compound & system & method & remark & quadrupolar coupling C_Q(²H) [MHz] & electric-field-gradient (EFG) asymmetry η \\
\hline
amorphous Ga-Zn oxide (Ga:Zn = 1:2) & H atom (neighbours Ga at 1.73 Å (which has 4 O), Zn at 1.82 Å (3 O); nearest O at 2.55 and 2.92 Å) at an O vacancy holding one H (charge +1; as H on metal; the missing O was bonded to 2 Ga and 1 Zn; nearest metals Zn at 1.9 Å, Ga at 2.0 Å, Ga at 2.4 Å, Zn at 3.2 Å and Ga at 3.3 Å) & DFT-r2SCAN & such values missed their lab check, which had only other elements; a learned potential made the glass; the sign means little, as η is near 1 & 0.037 & 0.97 \\
amorphous InGaO_x (In/Ga = 2/1) & H atom (of a hydroxyl; nearest O at 0.971 and 2.20 Å; its O has In at 2.23 Å (which has 6 O), In at 2.26 Å (5 O)) at interstitial H (charge +1; as a hydroxyl; nearest metals In at 2.6 Å, In at 2.6 Å, In at 2.8 Å, Ga at 2.8 Å and Ga at 3.0 Å) & LAK on r2SCAN geometries & such values missed their lab check, which had only other elements; a learned potential made the glass & 0.285 & 0.08 \\
amorphous InZnO_x (In/Zn = 1/1) & H atom (neighbours Zn at 1.60 Å (which has 3 O), Zn at 1.71 Å (3 O); nearest O at 2.83 and 2.91 Å) at an O vacancy holding one H (charge +1; as H on metal; the missing O was bonded to 1 In and 2 Zn; nearest metals Zn at 1.8 Å, Zn at 1.9 Å, In at 2.4 Å, In at 3.4 Å and Zn at 3.5 Å) & DFT-r2SCAN & such values missed their lab check, which had only other elements; a learned potential made the glass & 0.063 & 0.50 \\
amorphous In-Ga-Zn oxide (In:Ga:Zn = 3:2:1) & H atom (neighbours Zn at 1.85 Å (which has 3 O), In at 1.90 Å (4 O); nearest O at 2.71 and 2.71 Å) at an O vacancy holding one H (charge +1; as H on metal; the missing O was bonded to 1 In, 1 Ga and 2 Zn; nearest metals In at 2.0 Å, Zn at 2.1 Å, Zn at 2.3 Å, Ga at 2.5 Å and In at 3.6 Å) & LAK on r2SCAN geometries & such values missed their lab check, which had only other elements; a learned potential made the glass; includes a lasting rearrangement of the glass & 0.043 & 0.22 \\
amorphous In-Ga-Zn-O (In:Ga:Zn = 2:1:2) & H atom (of a hydroxyl; nearest O at 0.980 and 2.50 Å; its O has Zn at 2.00 Å (which has 4 O), Zn at 2.05 Å (4 O), Zn at 2.06 Å (4 O)) at interstitial H (charge -1; as a hydroxyl; nearest metals Zn at 2.3 Å, Zn at 2.4 Å, In at 2.4 Å, Zn at 2.5 Å and Ga at 3.3 Å) & DFT-r2SCAN & such values missed their lab check, which had only other elements; a learned potential made the glass; it may ionize in a larger cell; metals trap two of the electrons, and in HSE06 such forms are almost never as stable as charge +1 & 0.264 & 0.02 \\
amorphous InZnO_x (In/Zn = 1/2) & H atom (neighbours Zn at 1.66 Å (which has 3 O), In at 2.37 Å (5 O); nearest O at 2.57 and 2.64 Å) at an O vacancy with one H 2.5 Å away (charge -1; as H on metal; the missing O was bonded to 1 In and 3 Zn; the metals nearest to the vacant site are In at 1.6 Å, Zn at 1.8 Å, Zn at 1.8 Å, Zn at 2.1 Å and In at 3.4 Å) & DFT-r2SCAN & such values missed their lab check, which had only other elements; a learned potential made the glass; it may ionize in a larger cell; metals trap two of the electrons, and in HSE06 such forms are almost never as stable as charge +1 & 0.048 & 0.14 \\
amorphous Ga2O3 & H atom (of a hydroxyl; nearest O at 0.987 and 1.69 Å; its O has Ga at 1.89 Å (which has 5 O), Ga at 1.99 Å (4 O)) at interstitial H (charge -1; as a hydroxyl; nearest metals Ga at 2.4 Å, Ga at 2.5 Å, Ga at 2.7 Å, Ga at 2.7 Å and Ga at 2.8 Å) & LAK on r2SCAN geometries & such values missed their lab check, which had only other elements; a learned potential made the glass; metals trap two of the electrons & 0.220 & 0.09 \\
amorphous In-Ga-Zn-O (In:Ga:Zn = 1:3:2) & H atom (of a hydroxyl; nearest O at 0.971 and 2.34 Å; its O has Zn at 2.06 Å (which has 4 O), Ga at 2.07 Å (6 O), In at 2.50 Å (4 O)) at interstitial H (charge -1; as a hydroxyl; nearest metals Ga at 2.4 Å, Zn at 2.5 Å, In at 2.6 Å, Zn at 2.8 Å and Zn at 2.8 Å) & LAK on r2SCAN geometries & such values missed their lab check, which had only other elements; a learned potential made the glass; metals trap two of the electrons, and in HSE06 such forms are almost never as stable as charge +1 & 0.287 & 0.04 \\
amorphous InGaO_x (In/Ga = 1/1) & H atom (neighbours Ga at 1.66 Å (which has 4 O), In at 2.28 Å (5 O); nearest O at 2.55 and 2.75 Å) at an O vacancy holding one H (charge +1; as H on metal; the missing O was bonded to 2 In and 1 Ga; nearest metals Ga at 1.7 Å, In at 2.2 Å, In at 2.3 Å, In at 3.6 Å and In at 3.7 Å) & HSE06 on r2SCAN geometries & such values missed their lab check, which had only other elements; a learned potential made the glass & 0.055 & 0.16 \\
amorphous InGaO_x (In/Ga = 1/2) & H atom (neighbours Ga at 1.62 Å (which has 3 O), In at 2.11 Å (5 O), In at 2.44 Å (5 O); nearest O at 2.58 and 2.73 Å) at an O vacancy holding one H (charge +1; as H on metal; the missing O was bonded to 2 In and 1 Ga; nearest metals Ga at 1.7 Å, In at 2.1 Å, In at 2.3 Å, Ga at 3.4 Å and Ga at 3.5 Å) & LAK on r2SCAN geometries & such values missed their lab check, which had only other elements; a learned potential made the glass & 0.079 & 0.30 \\
amorphous InZnO_x (In/Zn = 1/5) & H atom (of a hydroxyl; nearest O at 1.026 and 1.50 Å; its O has Zn at 1.96 Å (which has 3 O), Zn at 2.02 Å (4 O), Zn at 2.04 Å (4 O)) at an O vacancy holding two H (charge +2; as one H on metal and a hydroxyl; the missing O was bonded to 4 Zn; nearest metals Zn at 1.7 Å, Zn at 2.0 Å, Zn at 2.2 Å, Zn at 2.6 Å and In at 3.1 Å) & LAK on r2SCAN geometries & such values missed their lab check, which had only other elements; a learned potential made the glass; includes a lasting rearrangement of the glass & 0.134 & 0.10 \\
amorphous In-Zn oxide (In:Zn = 5:1) & H atom (neighbours In at 1.81 Å (which has 4 O), In at 2.00 Å (5 O); nearest O at 2.56 and 2.73 Å) at an O vacancy with one H 2.8 Å away (charge -1; as H on metal; the missing O was bonded to 2 In and 1 Zn; the metals nearest to the vacant site are In at 1.8 Å, Zn at 1.9 Å, In at 2.5 Å, Zn at 2.7 Å and In at 3.6 Å) & HSE06 on r2SCAN geometries & such values missed their lab check, which had only other elements; a learned potential made the glass; it may ionize in a larger cell; metals trap two of the electrons, and in HSE06 such forms are almost never as stable as charge +1 & 0.076 & 0.06 \\
amorphous GaZnO_x (Ga/Zn = 1/5) & H atom (neighbours Zn at 1.54 Å (which has 3 O), Zn at 2.02 Å (4 O); nearest O at 2.48 and 2.58 Å) at interstitial H (charge -1; as H on metal; nearest metals Zn at 1.5 Å, Zn at 2.0 Å, Zn at 2.7 Å, Zn at 2.8 Å and Zn at 3.0 Å) & HSE06 on r2SCAN geometries & such values missed their lab check, which had only other elements; a learned potential made the glass; usually not the lowest form at this charge & 0.082 & 0.02 \\
amorphous phase of InGaZnO4 (270 K/ps quench) & H atom (neighbours Zn at 1.65 Å (which has 3 O), Ga at 1.80 Å (4 O); nearest O at 2.48 and 2.53 Å) at an O vacancy with one H 4.0 Å away (charge +1; as H on metal; the missing O was bonded to 1 In and 2 Zn; the metals nearest to the vacant site are Zn at 1.8 Å, In at 2.2 Å, Zn at 2.3 Å, In at 2.8 Å and Ga at 3.1 Å) & HSE06 on r2SCAN geometries & such values missed their lab check, which had only other elements; a learned potential made the glass; includes a lasting rearrangement of the glass & 0.072 & 0.17 \\
a-In2O3 & H atom (neighbours In at 1.85 Å (which has 5 O), In at 2.02 Å (5 O); nearest O at 2.58 and 2.62 Å) at an O vacancy holding one H (charge +1; as H on metal; the missing O was bonded to 4 In; nearest metals In at 2.3 Å, In at 2.4 Å, In at 2.5 Å, In at 2.5 Å and In at 3.0 Å) & HSE06 on r2SCAN geometries & such values missed their lab check, which had only other elements; a learned potential made the glass & 0.064 & 0.11 \\
amorphous In-Ga-Zn-O (In:Ga:Zn = 2:1:1) & H atom (of a hydroxyl; nearest O at 0.972 and 2.41 Å; its O has Zn at 2.08 Å (which has 4 O), In at 2.17 Å (6 O), Zn at 2.21 Å (6 O)) at interstitial H (charge +1; as a hydroxyl; nearest metals Zn at 2.5 Å, In at 2.6 Å, Zn at 2.7 Å, Ga at 2.9 Å and Zn at 2.9 Å) & HSE06 on r2SCAN geometries & such values missed their lab check, which had only other elements; a learned potential made the glass; includes a lasting rearrangement of the glass & 0.283 & 0.05 \\
amorphous In-Ga-Zn oxide (In:Ga:Zn = 2:3:1) & H atom (of a hydroxyl; nearest O at 0.971 and 2.44 Å; its O has Ga at 1.89 Å (which has 4 O), Ga at 2.11 Å (5 O)) at interstitial H (charge +1; as a hydroxyl; nearest metals Ga at 2.4 Å, Ga at 2.5 Å, Ga at 3.2 Å, Ga at 3.2 Å and In at 3.5 Å) & HSE06 on r2SCAN geometries & such values missed their lab check, which had only other elements; a learned potential made the glass; includes a lasting rearrangement of the glass & 0.285 & 0.04 \\
amorphous In-Ga-Zn oxide (In:Ga:Zn = 3:1:1) & H atom (of a hydroxyl; nearest O at 0.992 and 1.64 Å; its O has Zn at 2.00 Å (which has 4 O), In at 2.24 Å (5 O), In at 2.52 Å (5 O)) at an O vacancy holding two H (charge +2; as one H on metal and a hydroxyl; the missing O was bonded to 3 In and 1 Zn; nearest metals In at 2.1 Å, In at 2.2 Å, Zn at 2.7 Å, In at 2.7 Å and Zn at 2.9 Å) & LAK on r2SCAN geometries & such values missed their lab check, which had only other elements; a learned potential made the glass & 0.206 & 0.01 \\
amorphous In-Ga-Zn-O (In:Ga:Zn = 1:1:4) & H atom (neighbours Zn at 1.59 Å (which has 3 O), Zn at 1.90 Å (3 O); nearest O at 2.57 and 2.81 Å) at an O vacancy holding one H (charge -1; as H on metal; the missing O was bonded to 1 Ga and 2 Zn; nearest metals Zn at 1.4 Å, Ga at 1.8 Å, Zn at 2.0 Å, Zn at 3.4 Å and In at 3.6 Å) & HSE06 on r2SCAN geometries & such values missed their lab check, which had only other elements; a learned potential made the glass; it may ionize in a larger cell; metals trap two of the electrons, and in HSE06 such forms are almost never as stable as charge +1 & 0.062 & 0.29 \\
amorphous GaZnO_x (Ga/Zn = 1/1) & H atom (of a hydroxyl; nearest O at 0.978 and 2.10 Å; its O has Zn at 2.05 Å (which has 4 O), Ga at 2.08 Å (5 O), Zn at 2.15 Å (4 O)) at interstitial H (charge +1; as a hydroxyl; nearest metals Zn at 2.4 Å, Ga at 2.4 Å, Zn at 2.4 Å, Ga at 2.6 Å and Zn at 3.0 Å) & HSE06 on r2SCAN geometries & such values missed their lab check, which had only other elements; a learned potential made the glass & 0.260 & 0.03 \\
amorphous InGaO_x (In/Ga = 1/5) & H atom (of a hydroxyl; nearest O at 1.043 and 1.44 Å; its O has Ga at 1.88 Å (which has 4 O), Ga at 1.89 Å (5 O)) at interstitial H (charge +1; as a hydroxyl; nearest metals Ga at 2.3 Å, Ga at 2.6 Å, Ga at 2.8 Å, Ga at 2.8 Å and Ga at 2.8 Å) & DFT-r2SCAN & such values missed their lab check, which had only other elements; a learned potential made the glass & 0.118 & 0.09 \\
amorphous Ga-Zn oxide (Ga:Zn = 5:1) & H atom (of a hydroxyl; nearest O at 1.032 and 1.47 Å; its O has Ga at 1.90 Å (which has 4 O), Zn at 1.97 Å (4 O)) at interstitial H (charge +1; as a hydroxyl; nearest metals Ga at 2.3 Å, Zn at 2.3 Å, Ga at 2.7 Å, Ga at 3.0 Å and Ga at 3.6 Å) & LAK on r2SCAN geometries & such values missed their lab check, which had only other elements; a learned potential made the glass & 0.127 & 0.19 \\
amorphous Ga-Zn oxide (Ga:Zn = 2:1) & H atom (neighbours Ga at 1.69 Å (which has 4 O), Ga at 1.76 Å (4 O); nearest O at 2.39 and 2.39 Å) at interstitial H (charge -1; as H on metal; nearest metals Ga at 1.7 Å, Ga at 1.8 Å, Zn at 2.7 Å, Zn at 3.0 Å and Ga at 3.1 Å) & DFT-r2SCAN & such values missed their lab check, which had only other elements; a learned potential made the glass; usually not the lowest form at this charge & 0.059 & 0.51 \\
amorphous In-Ga-Zn-O (In:Ga:Zn = 1:1:2) & H atom (of a hydroxyl; nearest O at 0.988 and 1.76 Å; its O has Zn at 2.08 Å (which has 4 O), Zn at 2.11 Å (4 O), In at 2.13 Å (5 O)) at interstitial H (charge +1; as a hydroxyl; nearest metals Zn at 2.4 Å, Zn at 2.6 Å, Ga at 2.6 Å, In at 2.8 Å and Ga at 2.8 Å) & HSE06 on r2SCAN geometries & such values missed their lab check, which had only other elements; a learned potential made the glass & 0.224 & 0.04 \\